Computed values

When tetragonal Mg2GeSiAs4 [I-4] (on the lattice of Mg2SnSiAs4) is calculated with SevenNet-l3i5 (machine-learned potential), the lowest optical phonon at the zone centre (negative if imaginary) is 75.00 cm⁻¹.
We ran PBEsol on trigonal cadmium zinc telluride Cd2ZnTe3 [P3m1] and found that its lowest optical phonon at the zone centre (negative if imaginary) is 26.85 cm⁻¹, its mean lattice thermal conductivity at 300 K is 4.604 W/(m K), its lattice thermal conductivity across the c axis at 300 K is 4.571 W/(m K), its lattice thermal conductivity along the c axis at 300 K is 4.669 W/(m K) and its mean lattice thermal conductivity at 300 K with a single isotope of each element is 4.697 W/(m K).
We ran B3LYP on orthorhombic Sr4SiGeO8 [F222] (+0.75% shear strain between [100] and [001]) and found that its lowest optical phonon at the zone centre (negative if imaginary) is 74.76 cm⁻¹.
When tetragonal thallium silver selenide TlAgSe [P4/nmm] is calculated with SG4, the lowest optical phonon at the zone centre (negative if imaginary) is 34.33 cm⁻¹.
When monoclinic lutetium titanate [C2/m] (-1.5% uniaxial strain along [001]) is calculated with PET-OMat-S (machine-learned potential), the lowest optical phonon at the zone centre (negative if imaginary) is 102.5 cm⁻¹.
We ran HSE06 on orthorhombic CN [Pnnm] (-4.5% biaxial strain in the (010) plane, other dimensions held) and found that its lowest optical phonon at the zone centre (negative if imaginary) is 391.1 cm⁻¹.
We ran r2SCAN on CaGeO3 [Cmcm] and found that its lowest optical phonon at the zone centre (negative if imaginary) is 134.3 cm⁻¹, its mean lattice thermal conductivity at 300 K is 17.12 W/(m K) and its mean lattice thermal conductivity at 300 K with a single isotope of each element is 17.52 W/(m K).
When monoclinic Al2B2AsP3 [Pm] is calculated with r2SCAN, the lowest optical phonon at the zone centre (negative if imaginary) is 113.0 cm⁻¹.
When AgAlO2 [P63/mmc] is calculated with r2SCAN, the lowest optical phonon at the zone centre (negative if imaginary) is 47.42 cm⁻¹, the mean lattice thermal conductivity at 300 K is 42.46 W/(m K), the lattice thermal conductivity across the c axis at 300 K is 45.42 W/(m K), the lattice thermal conductivity along the c axis at 300 K is 36.55 W/(m K) and the mean lattice thermal conductivity at 300 K with a single isotope of each element is 43.02 W/(m K).
When tetragonal cesium ytterbium chloride Cs2YbCl4 [I4/mmm] is calculated with HSE06, the lowest optical phonon at the zone centre (negative if imaginary) is 31.29 cm⁻¹.
When trigonal Hf4ZrS9Te [P3m1] is calculated with HSE06+D3(BJ), the lowest optical phonon at the zone centre (negative if imaginary) is 16.02 cm⁻¹.
We ran PBEsol on tetragonal Au2CuSbSe4 [I-42m] (at 0.5 GPa) and found that its lowest optical phonon at the zone centre (negative if imaginary) is 24.17 cm⁻¹.
We ran r2SCAN on tetragonal NaIn3P2S2 [P-4m2] and found that its lowest optical phonon at the zone centre (negative if imaginary) is 49.12 cm⁻¹.
We ran PBEsol on monoclinic cesium potassium thallium hydride CsK2Tl2H5 [C2/m] and found that its lowest optical phonon at the zone centre (negative if imaginary) is -267.0 cm⁻¹.
We ran r2SCAN on orthorhombic intermetallic NbTaAl [Imma] (on the lattice of NbWAl) and found that its lowest optical phonon at the zone centre (negative if imaginary) is 47.62 cm⁻¹.
We ran AM05 on L21 TaNi2Al (+1% biaxial strain in the (001) plane) and found that its lowest optical phonon at the zone centre (negative if imaginary) is 127.6 cm⁻¹.